{"formula": "bixbyite-structure In2O3(111) fluorinated to 3.4 F per nm²", "case": "reaction In* + 3 F* + 3 Hhfac(g) → In vacancy + In(hfac)3(g) + 3 HF(g) at a top In atom (originally bonded to 3 O and 3 F), surface unit cell of 1.78 nm²", "xc": "ωB97M-V//r2SCAN+rVV10", "remark": "r2SCAN+rVV10 missed its lab check on which materials etch", "overall reaction energy per atom removed [eV]": 4.62}
{"formula": "Ru self-diffusion along the coincidence interface of Ru(0001) with N-terminated WC-type TaN(0001)", "case": "periodic interface cell with 16:13 surface cells, 13.9° between the lattices, TaN strain 2.2% × 2.2%", "xc": "RPBE", "remark": "the same calculation in r2SCAN missed its lab check; an idealized interface", "activation energy including any defect formation (along [2-1-10]) [eV]": 2.20, "activation energy including any defect formation (along [01-10]) [eV]": 2.20, "activation energy in the easiest direction minus the bulk's [eV]": -2.71}